Simulation summary

- NiAu₂Zn [Pmmm]: HSE volume 14.8 Å³ per atom
- SrCuLaSe₃ [P2₁/m]: WC calculated smallest direct gap 0.669 eV
- LaAuCu4 [F-43m]: PET-OMat-S (machine-learned potential) longitudinal speed of sound in a polycrystal 3.671 km/s, transverse speed of sound in a polycrystal 1.708 km/s, elastic Debye temperature 226.7 K
- Ca₅MgSSe₅ [Cm]: r²SCAN energy of formation -2.18 eV per atom
- HgGaSbTe [R3m]: r²SCAN volume 31.9 Å³ per atom
- MgCdS₂ [I-42d]: HSE volume 24.0 Å³ per atom
- MgIn₂Te₄ [P-42m]: PET-MAD-S 1.6 (machine-learned potential) energy of formation -0.65 eV per atom
- RbAgF₆ [R-3m], at 1.5 GPa: GGA-PBEsol static permittivity 4.8
- Li2H6PtO6 [P-3]: rVV10 (remark: without LO-TO splitting) top optical phonon 3400 cm⁻¹
- Ta4C2SiGe [P-6m2]: HSE volume 13.9 Å³ per atom
- Sc3Cu2Zn [P4/mmm]: LDA density of states within about 0.2 eV of the Fermi level 0.754 states/eV per atom
- Nb₄Ti₃Mo₂ [P-3m1]: MACE-MPA-0 (machine-learned potential) shear modulus (Hill average) 28.27 GPa, Young's modulus (Hill average) 79.83 GPa, elastic constant C11 191.6 GPa, elastic constant C12 126.0 GPa, elastic constant C13 132.8 GPa, elastic constant C33 196.2 GPa
- Cd₃Mg₂STe₄ [R3m]: r²SCAN calculated band gap 0.92 eV
- Hf₂VS₂Se₄ [P3m1]: r2SCAN+D3(BJ) net moment 0.12 μB per atom
- LuAs₂O₄Cl [P4/mmm]: GGA-PBEsol hole mass (harmonic mean over directions) 1.002 m_e
- Mn₃Pt [P6₃/mmc], fixed Mn₃Pb cell: r²SCAN net moment 3.26 μB per atom
- CdHg₂ZnS₄ [Cm]: GGA-PBEsol volume 23.5 Å³ per atom
- ZrRu₂Si [Fm-3m], under uniaxial strain of -2% in the [001] direction: mBJ (remark: doubtful: the gap is so narrow that the bands may be crossed or inverted) calculated smallest direct gap 0.217 eV
- LaPtP [P-6m2]: HSE energy of formation -1.59 eV per atom
- Y₂Co₂In [Immm]: PET-OMat-S (machine-learned potential) lowest optical phonon at the zone centre (negative if imaginary) 110.3 cm⁻¹
- Cu₂HgPbTe₄ [I-42m]: PET-OMAD-S (machine-learned potential) lowest optical phonon at the zone centre (negative if imaginary) 34.22 cm⁻¹
- Rb₂KInBr₄ [P2/m]: r²SCAN mean electron mass 0.59 electron masses
- InGa₂AlN₂As₂ [Pm], at 4 GPa: HISS density of states within about 0.2 eV of the Fermi level 0.058 states/eV per atom
- InAuSb2 [Pmm2]: r²SCAN calculated band gap 0.00 eV